Simulation summary

HSE06 run on orthorhombic Cs2ZnClI3 (space group Immm, #71), keeping the Cs2CdClI3 lattice finished: electron effective mass = 0.48 m_e
SevenNet-0 (machine-learned potential) run on tetragonal NaCuC2 (space group P4/mmm, #123) finished: lowest optical phonon at the zone centre (negative if imaginary) = 80.83 cm⁻¹
LDA run on tetragonal FeRhPt (space group P4/nmm, #129) finished: computed band gap = 0.00 eV
r2SCAN run on triclinic KAuS2O8 (space group P-1, #2) finished: hole mass (harmonic mean over directions) = 2.583 m_e
PBEsol run on SrMg2Ir4Si4 (space group I-42m), at 2.5 GPa finished: density of states within about 0.4 eV of the Fermi level = 0.380 states/eV per atom
r2SCAN run on tetragonal Ta2Au3 (space group I4/mmm, #139) finished: volume = 17.4 Å³/atom
PBEsol run on CdGd3O (space group R-3m), -3% uniaxial strain along [0001] finished: mean transverse strain = 0.835 %
HSE06 run on hexagonal MnGa2Al6 (space group P-62m, #189) finished: bulk modulus = 93 GPa
SCAN run on monoclinic CsPH (space group C2/m, #12) (remark: doubtful: it includes the strain energy of another functional's geometry) finished: formation energy = -0.42 eV/atom
MACE-MPA-0 (machine-learned potential) run on orthorhombic lead metavanadate (space group Pmma, #51) (remark: without LO-TO splitting) finished: highest zone-center phonon = 737 cm-1
PBEsol run on tetragonal Zr2CrAu (space group P4/mmm, #123) finished: density of states within about 0.2 eV of the Fermi level = 0.958 states/eV per atom, mean Fermi velocity = 3.304 10⁵ m/s
TM run on monoclinic Ga2Al6P6BiSb (space group Cm, #8) (remark: doubtful: the average over energy may be far from the value at the Fermi level itself, and can even change the other way) finished: density of states within about 0.4 eV of the Fermi level = 0.100 states/eV per atom
HSE12s run on tetragonal Ti2Nb2WRu3 (space group P4/mmm, #123) finished: density of states within about 0.4 eV of the Fermi level = 0.522 states/eV per atom
r2SCAN run on Cs2LiCrH6 (space group P-3m1), spins alternating (10-11) planes finished: magnetic moment = 0.00 μB/atom
PBEsol run on elpasolite Cs2NaYBr6 (space group Fm-3m) finished: mean electronic relative permittivity = 3.182, long-wavelength refractive index (mean over directions) = 1.784, birefringence (extraordinary less ordinary index) = 0.000
r2SCAN run on monoclinic YCoNi3Sn6 (space group Cm, #8), -3% (001) biaxial strain finished: density of states within about 0.4 eV of the Fermi level = 0.518 states/eV per atom, energy relative to the unstrained cell = 10.39 meV/atom, mean in-plane stress, positive in tension = -2.941 GPa